With PBE force theorem, we obtain for Fe₂Co [No. 139] (transition: Curie) a force-theorem Weiss temperature of 2127 K, a spin-wave bandwidth (magnetic force theorem) of 1007 meV and a spin-wave stiffness D from the magnetic force theorem of 557 meV Å².
With DFT (PBE), we obtain for BaGeTeO₆ [No. 149] a V/N of 15.2 Å³/atom.